First-principles data

OH⁺ + WCl5 + 2e⁻ fragmentation channel of gas-phase WCl5(OH) under electron impact; CCSD(T)//ωB97X-D3(BJ) (remark: not checked against measurements; some of this molecule's thresholds have a large triples correction); thermodynamic threshold energy at 0 K: 15.81 eV
dissociative electron ionisation of an isolated AuCl(PF3) molecule into Au(PF3)⁺, atomic chlorine and 2 outgoing electrons; CCSD(T)//ωB97X-D3(BJ) (remark: not checked against measurements); thermodynamic threshold energy at 0 K: 11.71 eV
gas-phase ion-pair formation e⁻ + CrCpF → CrCp⁺ + F⁻ + e⁻; B2GP-PLYP-D3(BJ)//ωB97X-D3(BJ) (remark: not checked against measurements); thermodynamic threshold energy at 0 K: 8.56 eV
the gas-phase ion-pair formation e⁻ + MgCp2(OH2) → MgCp2⁻ + H2O⁺ + e⁻; B2GP-PLYP-D3(BJ)//ωB97X-D3(BJ) (remark: not checked against measurements); thermodynamic threshold energy at 0 K: 13.03 eV
the gas-phase dissociative ionization e⁻ + LaH(tBu)2 → La(tBu)2 + H⁺ + 2 e⁻; ωB97M-V//ωB97X-D3(BJ) (remark: not checked against measurements); thermodynamic threshold energy at 0 K: 16.49 eV
gas-phase dissociative electron attachment e⁻ + NbEtF4 → NbEtF3⁻ + F; CCSD(T)//ωB97X-D3(BJ) (remark: not checked against measurements; a ground state's spin is unsure); thermodynamic threshold energy at 0 K: 4.30 eV
the gas-phase dissociative ionization e⁻ + Cr(CO)4(NH3) → Cr(CO)4 + NH3⁺ + 2 e⁻; PBE0-D3(BJ)//ωB97X-D3(BJ) (remark: not checked against measurements); thermodynamic threshold energy at 0 K: 11.39 eV
gas-phase ion-pair formation e⁻ + NbCl5(NCMe) → NbCl5⁻ + MeCN⁺ + e⁻, NCMe: acetonitrile; PBE0-D3(BJ)//ωB97X-D3(BJ) (remark: not checked against measurements); thermodynamic threshold energy at 0 K: 9.37 eV
gas-phase dissociative ionization e⁻ + ScCl2(OtBu) → ScCl2 + OtBu⁺ (rearranged) + 2 e⁻; B2GP-PLYP-D3(BJ)//ωB97X-D3(BJ) (remark: not checked against measurements); thermodynamic threshold energy at 0 K: 11.29 eV
gas-phase dissociative electron attachment e⁻ + TeMe(OSiMe3) → Te(OSiMe3) + CH3⁻; r2SCAN-D4//ωB97X-D3(BJ) (remark: not checked against measurements); thermodynamic threshold energy at 0 K: 2.17 eV
the gas-phase dissociative electron attachment e⁻ + As(NEtMe)2(OH) → As(NEtMe)(OH) + NEtMe⁻; B2GP-PLYP-D3(BJ)//ωB97X-D3(BJ) (remark: not checked against measurements); thermodynamic threshold energy at 0 K: 1.99 eV
gas-phase DEA channel Co(CO)2(NO)(PH3) + e⁻ → Co(CO)2(PH3)⁻ + NO; CCSD(T)//ωB97X-D3(BJ) (remark: not checked against measurements; some of this molecule's thresholds have a large triples correction); thermodynamic threshold energy at 0 K: 0.68 eV
gas-phase dissociative electron attachment e⁻ + Ti(OMe)4(NHMe2) → Ti(OMe)3(NHMe2) + OCH3⁻; PBE0-D3(BJ)//ωB97X-D3(BJ) (remark: not checked against measurements); thermodynamic threshold energy at 0 K: 2.29 eV
gas-phase dissociative ionization e⁻ + GaMe2(nBu) → GaMe2⁺ + nBu + 2 e⁻; CCSD(T)//ωB97X-D3(BJ) (remark: not checked against measurements); thermodynamic threshold energy at 0 K: 9.10 eV
the gas-phase dissociative electron attachment e⁻ + MoO2(OiPr) → MoO(OiPr)⁻ + O; CCSD(T)//ωB97X-D3(BJ) (remark: not checked against measurements; some of this molecule's thresholds have a large triples correction); thermodynamic threshold energy at 0 K: 5.41 eV
gas-phase ion-pair formation e⁻ + ScCl3(PMe3) → ScCl2(PMe3)⁺ + Cl⁻ + e⁻; PBE0-D3(BJ)//ωB97X-D3(BJ) (remark: not checked against measurements); thermodynamic threshold energy at 0 K: 7.57 eV
gas-phase dissociative electron attachment e⁻ + TiCpF2 → TiF2 + Cp⁻; CCSD(T)//ωB97X-D3(BJ) (remark: not checked against measurements); thermodynamic threshold energy at 0 K: 2.57 eV
the gas-phase dissociative electron attachment e⁻ + Co(NH2)(iPr-amd) → Co(iPr-amd) + NH2⁻, iPr-amd: N,N'-diisopropylacetamidinato; PBE0-D3(BJ)//ωB97X-D3(BJ) (remark: not checked against measurements); thermodynamic threshold energy at 0 K: 3.11 eV
the gas-phase dissociative electron attachment e⁻ + NbCl5(PMe3) → NbCl4(PMe3) + Cl⁻; ωB97M-V//ωB97X-D3(BJ) (remark: not checked against measurements); thermodynamic threshold energy at 0 K: -0.77 eV
the gas-phase dissociative ionization e⁻ + GeMe2(CF3) → GeMe(CF3)⁺ + CH3 + 2 e⁻; CCSD(T)//ωB97X-D3(BJ) (remark: not checked against measurements); thermodynamic threshold energy at 0 K: 11.05 eV
gas-phase ion-pair formation e⁻ + Zr(NHtBu)(OMe)3 → Zr(NHtBu)(OMe)2⁺ (rearranged) + OCH3⁻ + e⁻; ωB97M-V//ωB97X-D3(BJ) (remark: not checked against measurements); thermodynamic threshold energy at 0 K: 8.92 eV
gas-phase dissociative electron attachment e⁻ + CoCp(CO)(NCMe) → Co(CO)(NCMe)⁻ (rearranged) + Cp, NCMe: acetonitrile; B2GP-PLYP-D3(BJ)//ωB97X-D3(BJ) (remark: not checked against measurements; the double hybrid and the other functionals disagree; a ground state's spin is unsure); thermodynamic threshold energy at 0 K: 3.22 eV
the gas-phase dissociative electron attachment e⁻ + SnCl3(hfac) → SnCl3⁻ + hfac, hfac: hexafluoroacetylacetonato; B2GP-PLYP-D3(BJ)//ωB97X-D3(BJ) (remark: not checked against measurements); thermodynamic threshold energy at 0 K: -0.91 eV
gas-phase dissociative ionization e⁻ + NbF4(NEtMe) → NbF3(NEtMe) + F⁺ + 2 e⁻; ωB97M-V//ωB97X-D3(BJ) (remark: not checked against measurements); thermodynamic threshold energy at 0 K: 22.64 eV